Calculated properties

crystal	system	method	remark	result
amorphous ternary oxide containing gallium and zinc in a mole ratio of 2 to 1	O atom (bonded to 3 Ga; 2.93 Å from the defect) at an O vacancy (charge 0; the missing O was bonded to 2 Ga and 2 Zn; nearest metals Ga at 1.4 Å, Ga at 1.6 Å, Zn at 2.1 Å, Zn at 2.6 Å and Ga at 3.4 Å)	LAK on r²SCAN geometries	such values missed their lab check; a learned potential made the glass	NQCC C_Q for ¹⁷O 5.35 MHz
Ti at the Σ7 [0001] symmetric tilt grain boundary with (21$\bar{3}$0) boundary plane in hcp Ru	solute coverage of 1.64 nm⁻²	RPBE	the same calculation in r2SCAN missed its lab check	segregation energy at the most stable site, relative to the most stable site in bulk Ru (negative = bound) -0.94 eV
ZrO$_2$ in space group Pca2₁ (No. 29)	in-plane lattice fixed to the polar phase's (111) plane at +2% biaxial strain, most stable orientation of this phase	HSE06 on r²SCAN+rVV10 geometries	not checked against measurements	computed energy gap 5.50 eV
wurtzite GaN with B on 4.17% of the cation sites	(0001) film at -2% biaxial strain, one quasi-random Ga46B2N48 cell, single domain	PBEsol	not checked against measurements	33 component of the piezoelectric stress tensor e 0.49 C/m²; 31 component of the piezoelectric stress tensor e -0.61 C/m²; 15 component of the piezoelectric stress tensor e -0.39 C/m²; effective piezoelectric stress coefficient e$_{31}$,f of a clamped film -0.73 C/m²
Hf_In with added H near the a-Al$_2$O$_3$/a-In$_3$GaZn$_2$O$_8$ interface	2.4 Å deep in a-In$_3$GaZn$_2$O$_8$, measured from interface 1	HSE06	one site in one model; shallow levels aren't counted	charge state stable throughout the band gap of amorphous In$_3$GaZn$_2$O$_8$ 2 e
non-crystalline Zr$_2$Al$_2$O$_7$	-	r²SCAN on r²SCAN+rVV10 cells	a learned potential made the glass	static dielectric constant 15.85; electronic dielectric constant 3.91
gas-phase reaction ZnCl(NiPr2) → ZnCl(NHiPr) + propene	-	PBE0-D3(BJ)	not checked against measurements	ΔH^‡(298 K), single step 257.2 kJ mol⁻¹; ΔS^‡ for one step at 298 K, 1 bar -7 J/(mol K)
CH$_3$Cl* on Co/Si-terminated CoSi$_2$(110)	-	optB88-vdW//rev-vdW-DF2	the same calculation in rev-vdW-DF2 missed its lab check	binding energy to the surface (negative if bound) -0.60 eV; formation energy referenced to gas-phase CH$_4$, HCl and H$_2$ 0.23 eV